Computed values

Within r²SCAN, Dy2Au2Sn (space group P42/mnm) is found to have an orbital-resolved DOS at EF for Dy 5d (eV⁻¹ per Dy atom) of 0.46, an orbital-resolved DOS at EF for Au 5d (eV⁻¹ per Au atom) of 0.038, an orbital-resolved DOS at EF for Sn 5s (eV⁻¹ per Sn atom) of 0.028 and an orbital-resolved DOS at EF for Sn 5p (eV⁻¹ per Sn atom) of 0.27.

Within r²SCAN, Ga3Sn5 (space group Cmmm) is found to have an orbital-resolved DOS at EF for Ga 4s (eV⁻¹ per Ga atom) of 0.12, an orbital-resolved DOS at EF for Ga 4p (eV⁻¹ per Ga atom) of 0.28, an orbital-resolved DOS at EF for Sn 5s (eV⁻¹ per Sn atom) of 0.083 and an orbital-resolved DOS at EF for Sn 5p (eV⁻¹ per Sn atom) of 0.38.

Within r²SCAN+rVV10, CsNb3SBr7 (space group P21/c) is found to have an orbital-resolved DOS at EF for Nb 4d (eV⁻¹ per Nb atom) of 0.53, an orbital-resolved DOS at EF for S 3p (eV⁻¹ per S atom) of 0.045 and an orbital-resolved DOS at EF for Br 4p (eV⁻¹ per Br atom) of 0.074.

Within r²SCAN, Ir5VSc2B2 (space group P4/mbm) is found to have an orbital-resolved DOS at EF for Sc 3d (eV⁻¹ per Sc atom) of 0.056, an orbital-resolved DOS at EF for V 3d (eV⁻¹ per V atom) of 0.76, an orbital-resolved DOS at EF for Ir 5d (eV⁻¹ per Ir atom) of 0.23 and an orbital-resolved DOS at EF for B 2p (eV⁻¹ per B atom) of 0.058.